Calculated properties

[ωB97M-V//r2SCAN+rVV10] HfO2(-111) (monoclinic phase, bare surface), reaction Hf* + NbCl5(g) → [1 Nb in Hf's place, with 1 Cl adsorbed]* + HfCl4(g) at a top Hf atom (originally bonded to 6 O), 1.31 nm² cell (remark: not checked against measurements): reaction energy of the conversion = -1.35 eV
[HSE06-D3(BJ)//r2SCAN+rVV10] bare amorphous Al2O3 surface, reaction Al* + BCl3(g) → [1 B in Al's place]* + AlCl3(g) at a top Al atom (originally bonded to 3 O), 1.11 nm² cell (remark: not checked against measurements; one patch of a glass that a learned potential made): reaction energy of the conversion = -1.34 eV
[ωB97M-V//r2SCAN+rVV10] bare anatase TiO2(101), reaction Ti* + NbF5(g) → [1 Nb in Ti's place, with 1 F adsorbed]* + TiF4(g) at a top Ti atom (originally bonded to 5 O), 1.55 nm² cell (remark: not checked against measurements): reaction energy of the conversion = -0.83 eV
[r2SCAN+rVV10] bare (010) surface of β-Ga2O3, reaction Ga* + B(CH3)3(g) → [1 B in Ga's place]* + Ga(CH3)3(g) at a top Ga atom (originally bonded to 3 O), 1.37 nm² cell (remark: not checked against measurements; the surface is metastable, as it has a lower form): reaction energy of the conversion = -0.87 eV